First-principles data

Task: estimate the DFT (LDA) result for the (10-10) surface plane of IrAl6Si2 (P-62m) (5.8 Å film).
Answer: workfunction 4.3 eV

Task: estimate the mBEEF result for a neutral Ge vacancy in a sheet of AlGeTe3 (40-atom cell) (remark: doubtful).
Answer: workfunction 5.8 eV

Q: What does HISS give for the (100) surface plane of SrAg2Al2 (I4/mmm) (6.5 Å film)?
A: The workfunction is 3.3 eV.

Q: What does hybrid DFT (HSE06) give for a (100)-oriented film of NiAu5 (about 13 Å thick ({100} on the underlying tetragonal axes), with Cu for the outermost Au) (remark: doubtful)?
A: The workfunction is 4.6 eV.

Task: estimate the hybrid DFT (HSE06) result for the (110) surface plane of TiTaMoIr (F-43m) (8.9 Å film).
Answer: workfunction 4.7 eV

Q: What does EV93 give for the (110) surface of MgHfZrZn (P4mm) (4.4 Å film)?
A: The workfunction is 3.2 eV.

Task: estimate the DFT-PBEsol result for the (100) surface plane of Pb4SnTe5 (Immm) (6.8 Å film) (remark: doubtful).
Answer: workfunction 4.3 eV

Task: estimate the vdW-DF-C09 result for the (0001) surface plane of La2Pd6Al (R-3m) (11.6 Å film).
Answer: workfunction 4.2 eV

Q: What does hybrid DFT (HSE06) give for the (010) surface plane of B19′ TiPd (9.0 Å film)?
A: The workfunction is 4.0 eV.

Q: What does N12 give for the (010) surface plane of TiMo8 (C2/m) (6.6 Å film)?
A: The workfunction is 4.4 eV.

Q: What does DFT-PBEsol give for the (100) surface plane of zircon-type EuCrO4 (10.9 Å film)?
A: The workfunction is 4.7 eV.

Q: What does DFT-PBEsol give for a (110)-oriented film of Ti3RhPt2 (about 8 Å thick ({110} on the underlying tetragonal axes))?
A: The workfunction is 4.4 eV.

Q: What does hybrid DFT (HSE06) give for a Br-for-F substitution in a sheet of TiF (1 in 18)?
A: The workfunction is 3.8 eV.

Q: What does r2SCAN+SOC give for the (0001) surface plane of VRu3 (P63/mmc) (4.2 Å film)?
A: The workfunction is 4.7 eV.

Task: estimate the DFT-PBEsol result for the (110) surface plane of NbRhCuIn (F-43m) (11.1 Å film).
Answer: workfunction 4.5 eV

Q: What does HSEsol give for the (100) surface plane of ZrRhAg2 (I4/mmm) (7.6 Å film) (remark: doubtful)?
A: The workfunction is 4.2 eV.

Q: What does r2SCAN+rVV10 give for the (101) surface plane of Co4Pt5Cu (P4/mmm) (10.6 Å film)?
A: The workfunction is 4.9 eV.

Q: What does r2SCAN+rVV10 give for the (100) surface plane of YGe (Pnma) (15.8 Å film)?
A: The workfunction is 2.5 eV.

Task: estimate the DFT (LDA) result for the (100) surface plane of CeCu2Si2 (I4/mmm) (6.0 Å film).
Answer: workfunction 4.2 eV

Q: What does AM05 give for a (100) film of LaZnGa3 (about 9 Å thick, with Al for the outermost Ga)?
A: The workfunction is 3.7 eV.

Task: estimate the DFT-PBEsol result for a (001)-oriented film of RuInO4 (about 8 Å thick (on the ordered crystal's own axes), with Se for the outermost O).
Answer: workfunction 5.3 eV

Q: What does DFT (r2SCAN) give for a Br-for-Se substitution (next to 3 Ta) in a sheet of VTaCSe2 (5.56% Br) (remark: doubtful)?
A: The workfunction is 4.7 eV.

Q: What does r2SCAN+D3(BJ) give for a sheet of ZrSeHI (R3m) (3 layers) (remark: doubtful)?
A: The workfunction is 2.7 eV.

Q: What does DFT (r2SCAN) give for the (110) surface plane of Mo2Pd3 (I4/mmm) (3.8 Å film)?
A: The workfunction is 4.5 eV.

Task: estimate the DFT-PBEsol result for the (0001) surface plane of Rh2Pt (P-3m1) (6.6 Å film).
Answer: workfunction 5.3 eV

Task: estimate the DFT-PBEsol result for the (100) surface plane of MnFe3Co (Imm2) (3.6 Å film) (remark: doubtful).
Answer: workfunction 4.2 eV

Q: What does DFT-PBEsol give for a neutral Ge vacancy (site 1 of 2) in a sheet of SnGeSe2 (32-atom cell) (remark: doubtful)?
A: The workfunction is 4.7 eV.

Q: What does DFT (r2SCAN) give for the (010) surface plane of Y3GaSe2 (Immm) (11.5 Å film)?
A: The workfunction is 3.4 eV.

Q: What does HISS give for a (11-20) film of HfAgZn (about 9 Å thick, with Au for the outermost Ag)?
A: The workfunction is 4.7 eV.

Task: estimate the N12 result for a (010)-oriented film of HfCo6Zn5 (about 12 Å thick ({110} on the underlying cubic axes), with Hg for the outermost Zn).
Answer: workfunction 4.3 eV

Task: estimate the DFT-PBEsol result for the (101) surface of Sr2Ag (I4/mcm) (10.5 Å film).
Answer: workfunction 2.6 eV

Task: estimate the DFT (r2SCAN) result for the (100) surface of La2Ni2Ga (C2/c) (13.6 Å film).
Answer: workfunction 2.3 eV